Relaxed structures from a DFT study of SiHCl3 adsorbed on bare GaAs(110)

They can include metastable forms and reference structures, such as a clean host or a free molecule. Learned potentials proposed many of the starting structures, and made any amorphous part.

A slab (As30Cl3Ga30HSi), relaxed in r2SCAN+rVV10 with the first 24 atoms held:
65
Lattice="11.9803 0 0 0 11.2952 0 0 0 29" pbc="T T F"
As 1.997 1.584 5
As 5.99 1.583 5.001
As 9.984 1.584 5
As 1.997 7.231 5
As 5.99 7.231 5
As 9.984 7.231 5
Ga 0 0.397 5.671
Ga 3.993 0.396 5.671
Ga 7.987 0.396 5.671
Ga 0 6.044 5.671
Ga 3.993 6.044 5.671
Ga 7.987 6.044 5.671
Ga 1.996 2.787 7.159
Ga 5.99 2.787 7.159
Ga 9.984 2.787 7.159
As 0 4.211 7.239
As 3.993 4.21 7.239
As 7.987 4.21 7.239
Ga 1.997 8.434 7.158
Ga 5.99 8.434 7.159
Ga 9.984 8.434 7.158
As 0 9.858 7.238
As 3.994 9.858 7.238
As 7.987 9.858 7.238
As 1.996 1.425 9.223
As 5.991 1.426 9.231
As 9.982 1.426 9.231
Ga 7.987 5.647 9.233
Ga 3.998 5.653 9.226
Ga 11.976 5.653 9.227
As 1.997 7.083 9.234
As 5.992 7.086 9.234
As 9.981 7.087 9.233
Ga 0 11.286 9.238
Ga 3.994 11.286 9.238
Ga 7.987 11.287 9.234
As 4.004 4.205 11.205
As 7.987 4.208 11.224
As 11.969 4.205 11.205
As 0.005 9.864 11.24
As 3.988 9.863 11.241
As 7.987 9.86 11.236
Ga 1.996 2.805 11.269
Ga 5.995 2.778 11.302
Ga 9.978 2.778 11.302
Ga 1.996 8.431 11.314
Ga 5.986 8.44 11.309
Ga 9.988 8.44 11.309
Ga 0.008 0.391 12.832
Ga 3.985 0.392 12.831
Ga 7.987 0.4 12.805
Ga 4 6.026 12.777
Ga 7.986 6.043 12.789
Ga 11.973 6.026 12.777
As 1.997 1.639 13.42
As 5.991 1.591 13.469
As 9.982 1.592 13.468
As 1.997 7.188 13.453
As 5.986 7.223 13.463
As 9.987 7.223 13.462
Cl 0.297 9.975 15.349
Cl 3.665 9.981 15.378
Si 1.972 10.563 16.37
H 1.967 0.722 16.531
Cl 1.956 9.641 18.172

A slab (As30Cl3Ga30HSi), relaxed in r2SCAN+rVV10 with the first 24 atoms held:
65
Lattice="11.9803 0 0 0 11.2952 0 0 0 29" pbc="T T F"
As 1.997 1.584 5
As 5.99 1.583 5.001
As 9.984 1.584 5
As 1.997 7.231 5
As 5.99 7.231 5
As 9.984 7.231 5
Ga 0 0.397 5.671
Ga 3.993 0.396 5.671
Ga 7.987 0.396 5.671
Ga 0 6.044 5.671
Ga 3.993 6.044 5.671
Ga 7.987 6.044 5.671
Ga 1.996 2.787 7.159
Ga 5.99 2.787 7.159
Ga 9.984 2.787 7.159
As 0 4.211 7.239
As 3.993 4.21 7.239
As 7.987 4.21 7.239
Ga 1.997 8.434 7.158
Ga 5.99 8.434 7.159
Ga 9.984 8.434 7.158
As 0 9.858 7.238
As 3.994 9.858 7.238
As 7.987 9.858 7.238
As 1.998 1.426 9.23
As 5.989 1.428 9.232
As 9.982 1.426 9.224
Ga 3.995 5.646 9.234
Ga 7.983 5.648 9.231
Ga 0.005 5.652 9.228
As 2 7.085 9.233
As 5.99 7.084 9.235
As 9.984 7.079 9.229
Ga -0.001 11.29 9.235
Ga 3.995 11.288 9.235
Ga 7.984 11.287 9.239
As 0.005 4.205 11.208
As 3.995 4.207 11.226
As 7.979 4.202 11.215
As 3.995 9.859 11.235
As 7.99 9.867 11.24
As 11.976 9.862 11.237
Ga 2 2.783 11.299
Ga 5.987 2.774 11.309
Ga 9.984 2.793 11.281
Ga 1.994 8.44 11.307
Ga 5.995 8.439 11.31
Ga 9.978 8.434 11.298
Ga 0.002 0.419 12.789
Ga 4 0.4 12.803
Ga 0.009 6.028 12.777
Ga 3.987 6.042 12.791
Ga 7.969 6.03 12.783
Ga 8.002 0.375 12.857
As 9.994 1.628 13.441
As 9.982 7.194 13.435
As 2.002 1.592 13.467
As 5.993 1.589 13.474
As 1.989 7.228 13.464
As 5.984 7.226 13.466
H 10.987 9.909 14.8
Cl 8.137 9.993 15.324
Si 10.092 9.94 15.964
Cl 10.457 0.307 17.063
Cl 10.347 8.302 17.122

A slab (As30Cl3Ga30HSi), relaxed in r2SCAN+rVV10 with the first 24 atoms held:
65
Lattice="11.9803 0 0 0 11.2952 0 0 0 29" pbc="T T F"
As 1.997 1.584 5
As 5.99 1.583 5.001
As 9.984 1.584 5
As 1.997 7.231 5
As 5.99 7.231 5
As 9.984 7.231 5
Ga 0 0.397 5.671
Ga 3.993 0.396 5.671
Ga 7.987 0.396 5.671
Ga 0 6.044 5.671
Ga 3.993 6.044 5.671
Ga 7.987 6.044 5.671
Ga 1.996 2.787 7.159
Ga 5.99 2.787 7.159
Ga 9.984 2.787 7.159
As 0 4.211 7.239
As 3.993 4.21 7.239
As 7.987 4.21 7.239
Ga 1.997 8.434 7.158
Ga 5.99 8.434 7.159
Ga 9.984 8.434 7.158
As 0 9.858 7.238
As 3.994 9.858 7.238
As 7.987 9.858 7.238
Ga 3.999 0.004 9.227
Ga 11.977 0 9.23
As 1.997 1.432 9.229
As 5.994 1.437 9.233
As 9.984 1.437 9.234
Ga 3.993 5.642 9.235
Ga 7.989 5.641 9.235
Ga 11.979 5.64 9.239
As 1.995 7.074 9.224
As 5.992 7.074 9.23
As 9.983 7.076 9.232
Ga 7.989 11.294 9.233
As 0.004 4.219 11.239
As 3.99 4.214 11.237
As 7.989 4.212 11.235
As 3.999 9.852 11.208
As 7.989 9.855 11.224
As 11.974 9.85 11.215
Ga 1.992 2.787 11.3
Ga 5.989 2.792 11.307
Ga 9.99 2.791 11.31
Ga 1.998 8.44 11.281
Ga 5.995 8.431 11.298
Ga 9.982 8.422 11.308
Ga 4.003 0.38 12.778
Ga 7.982 0.394 12.79
Ga 11.965 0.382 12.784
Ga 7.996 6.048 12.803
Ga 3.998 6.066 12.789
Ga 0.017 6.021 12.859
As 1.997 1.547 13.437
As 2.01 7.274 13.442
As 5.984 1.581 13.464
As 9.978 1.577 13.465
As 5.998 7.24 13.466
As 9.989 7.237 13.473
H 2.993 4.259 14.831
Cl 0.135 4.338 15.312
Si 2.082 4.296 15.981
Cl 2.427 5.965 17.075
Cl 2.324 2.663 17.151

A slab (As30Cl3Ga30HSi), relaxed in r2SCAN+rVV10 with the first 24 atoms held:
65
Lattice="11.9803 0 0 0 11.2952 0 0 0 29" pbc="T T F"
As 1.997 1.584 5
As 5.99 1.583 5.001
As 9.984 1.584 5
As 1.997 7.231 5
As 5.99 7.231 5
As 9.984 7.231 5
Ga 0 0.397 5.671
Ga 3.993 0.396 5.671
Ga 7.987 0.396 5.671
Ga 0 6.044 5.671
Ga 3.993 6.044 5.671
Ga 7.987 6.044 5.671
Ga 1.996 2.787 7.159
Ga 5.99 2.787 7.159
Ga 9.984 2.787 7.159
As 0 4.211 7.239
As 3.993 4.21 7.239
As 7.987 4.21 7.239
Ga 1.997 8.434 7.158
Ga 5.99 8.434 7.159
Ga 9.984 8.434 7.158
As 0 9.858 7.238
As 3.994 9.858 7.238
As 7.987 9.858 7.238
Ga 3.987 0.017 9.221
Ga 7.988 0.012 9.228
As 1.987 1.44 9.234
As 5.987 1.448 9.245
As 9.989 1.433 9.231
Ga 3.982 5.639 9.235
Ga 8.01 5.628 9.248
Ga 11.975 5.629 9.246
As 5.998 7.047 9.199
As 1.99 7.068 9.231
As 9.988 7.074 9.227
Ga 0 11.287 9.234
As 3.994 4.191 11.23
As 8.002 4.239 11.243
Ga 5.996 8.513 11.152
As 11.968 9.843 11.219
As 3.977 9.867 11.193
As 8.012 9.875 11.225
Ga 1.987 2.763 11.329
Ga 6.035 2.787 11.343
Ga 9.965 2.774 11.313
As 11.971 4.203 11.252
Ga 1.988 8.435 11.286
Ga 9.978 8.397 11.311
Ga 4.025 0.336 12.845
Ga 0.006 0.377 12.792
Ga 7.997 0.41 12.816
Ga 3.787 5.986 12.809
Ga 11.925 6.042 12.82
As 6.002 6.997 13.114
Ga 8.188 5.677 13.208
As 2.011 1.543 13.473
As 5.994 1.583 13.483
As 10.007 1.575 13.477
As 1.917 7.272 13.494
As 9.984 7.28 13.489
H 7.12 9.568 14.566
Si 6.062 8.564 14.832
Cl 7.956 4.454 15.004
Cl 4.296 9.646 15.017
Cl 6.422 7.686 16.625

A slab (As30Cl3Ga30HSi), relaxed in r2SCAN+rVV10 with the first 24 atoms held:
65
Lattice="11.9803 0 0 0 11.2952 0 0 0 29" pbc="T T F"
As 1.997 1.584 5
As 5.99 1.583 5.001
As 9.984 1.584 5
As 1.997 7.231 5
As 5.99 7.231 5
As 9.984 7.231 5
Ga 0 0.397 5.671
Ga 3.993 0.396 5.671
Ga 7.987 0.396 5.671
Ga 0 6.044 5.671
Ga 3.993 6.044 5.671
Ga 7.987 6.044 5.671
Ga 1.996 2.787 7.159
Ga 5.99 2.787 7.159
Ga 9.984 2.787 7.159
As 0 4.211 7.239
As 3.993 4.21 7.239
As 7.987 4.21 7.239
Ga 1.997 8.434 7.158
Ga 5.99 8.434 7.159
Ga 9.984 8.434 7.158
As 0 9.858 7.238
As 3.994 9.858 7.238
As 7.987 9.858 7.238
Ga 3.985 0.01 9.229
Ga 7.988 0.019 9.221
As 1.989 1.439 9.237
As 5.985 1.448 9.244
As 9.993 1.434 9.228
Ga 0.011 5.628 9.247
Ga 8.001 5.642 9.229
As 5.984 7.047 9.197
As 1.997 7.074 9.229
As 9.995 7.068 9.23
Ga 0.003 11.287 9.234
Ga 3.972 5.623 9.256
Ga 5.978 8.514 11.147
As 7.99 4.18 11.21
As 0.013 9.843 11.219
As 3.967 9.873 11.216
As 8.003 9.869 11.203
Ga 2.023 2.766 11.334
Ga 5.95 2.787 11.343
Ga 10.004 2.769 11.31
As 0.015 4.205 11.256
As 3.98 4.243 11.263
Ga 2 8.395 11.314
Ga 9.99 8.438 11.284
Ga 0.018 0.376 12.793
Ga 7.987 0.397 12.79
Ga 0.021 6.049 12.822
Ga 8.161 5.977 12.779
Ga 4.017 0.355 12.865
As 5.959 6.994 13.102
Ga 3.764 5.686 13.233
As 2.002 1.555 13.493
As 6.01 1.585 13.485
As 9.996 1.562 13.462
As 1.959 7.284 13.494
As 10.016 7.272 13.489
H 7.28 9.57 14.456
Si 6.264 8.546 14.804
Cl 4.029 4.495 15.043
Cl 4.497 9.578 15.122
Cl 6.817 7.659 16.547
